Calculated properties

crystal  system  theory  remark  ¹⁷O isotropic hyperfine coupling constant [MHz]  smallest-magnitude principal component of the oxygen-17 hyperfine interaction [MHz]  ¹⁷O HFC tensor principal value of intermediate magnitude [MHz]  largest-magnitude principal value of the ¹⁷O hyperfine tensor [MHz]
InGaZnO<sub>4</sub> (amorphous, quench rate = 3 K/ps)  O atom (neighbours Ga at 1.96 Å (which has 4 O), Ga at 1.96 Å (4 O), Zn at 2.13 Å (5 O), In at 2.30 Å (6 O); 2.68 Å from the defect) at an O vacancy (charge +1; the missing O was bonded to 1 In, 1 Ga and 2 Zn; nearest metals In at 1.7 Å, Ga at 2.0 Å, Zn at 2.3 Å, Zn at 2.6 Å and Ga at 3.5 Å)  LAK on r2SCAN geometries  not checked against measurements; a learned potential made the glass; this form is never the stable one in HSE06  -34.9  -26.7  -26.8  -51.2
amorphous In-Ga-Zn oxide (In:Ga:Zn = 1:2:1)  O atom (neighbours Ga at 2.02 Å (which has 5 O), Zn at 2.05 Å (4 O), In at 2.14 Å (6 O), Zn at 2.15 Å (5 O); 2.64 Å from the defect) at interstitial H (charge 0; as H on metal; nearest metals Zn at 1.8 Å, Ga at 2.2 Å, In at 3.2 Å, In at 3.3 Å and Ga at 3.3 Å)  r2SCAN  a learned potential made the glass; the structure isn't a minimum in HSE06; this form is never the stable one in HSE06  -14.7  -3.1  -3.2  -37.9
amorphous In-Ga-Zn-O (In:Ga:Zn = 1:3:6)  O atom (neighbours Ga at 1.85 Å (which has 4 O), Zn at 1.97 Å (5 O), Zn at 1.99 Å (4 O), Zn at 2.19 Å (5 O); 2.39 Å from the defect) at interstitial H (charge 0; as H on metal; nearest metals Zn at 1.8 Å, Zn at 2.4 Å, Ga at 2.7 Å, Ga at 2.8 Å and In at 3.3 Å)  r2SCAN  a learned potential made the glass; the structure isn't a minimum in HSE06; this form is never the stable one in HSE06  -51.7  -33.2  -33.4  -88.6